First-principles data

Zr3NbAl2C2 [P3m1], (11-20) surface, 8.1 Å film; DFT-r2SCAN; density of states within about 0.2 eV of the Fermi energy: 0.558 states/eV per atom
Sr3RhN3 [#176], (0001) slab, 10.5 Å film; DFT-PBEsol; density of states within about 0.2 eV of the Fermi energy: 0.875 states/eV per atom
Au3GaSn [#11], (100) slab, 10.9 Å film; AM05; density of states within about 0.2 eV of the Fermi energy: 0.328 states/eV per atom
HfIrCuAl [#216], (110) slab, 4.4 Å film; DFT-PBEsol; density of states within about 0.2 eV of the Fermi energy: 1.003 states/eV per atom
VMo4 [#166], (0001) slab, 13.4 Å film; mBEEF; density of states within about 0.2 eV of the Fermi energy: 0.835 states/eV per atom
CaLa2Zn [#71], (001) slab, 12.3 Å film; DFT-r2SCAN; density of states within about 0.2 eV of the Fermi energy: 1.284 states/eV per atom
FeCoPt2 [#139], (100) slab, 7.5 Å film; BEEF-vdW; density of states within about 0.2 eV of the Fermi energy: 0.880 states/eV per atom; spin polarization ratio near the Fermi energy: -41.71 %; maximum local spin moment: 3.123 μ_B
Y4Al2O, (100) film, about 11 Å thick (on the ordered crystal's own axes), with In for the outermost Y; DFT-r2SCAN; density of states within about 0.2 eV of the Fermi energy: 0.565 states/eV per atom
Rh3In4 [#166]; DFT-r2SCAN; density of states within about 0.2 eV of the Fermi energy: 0.477 states/eV per atom
U2BiN2 [#139], (101) slab, 7.4 Å film; DFT-r2SCAN; density of states within about 0.2 eV of the Fermi energy: 0.616 states/eV per atom; spin polarization ratio near the Fermi energy: 82.26 %; maximum local spin moment: 1.508 μ_B
MgScCu2Ga2 [#164], (11-20) slab, 4.2 Å film; DFT-HSE06; density of states within about 0.2 eV of the Fermi energy: 0.462 states/eV per atom
LaIrIn2 [Cmcm], (010) surface, 15.3 Å film; r2SCAN+SOC; density of states within about 0.2 eV of the Fermi energy: 0.531 states/eV per atom
MgTi5 [P-6m2], (11-20) surface, 5.8 Å film; DFT (LDA); density of states within about 0.2 eV of the Fermi energy: 1.425 states/eV per atom
MgHfAs2 [#166], (11-20) slab, 5.7 Å film; DFT (LDA); density of states within about 0.2 eV of the Fermi energy: 0.515 states/eV per atom
Sc3Ir2Cu [Cmmm]; vdW-DF3-opt2; density of states within about 0.2 eV of the Fermi energy: 0.541 states/eV per atom
Mg4ZnGa [#123], (110) slab, 4.6 Å film; DFT-HSE06; density of states within about 0.2 eV of the Fermi energy: 0.348 states/eV per atom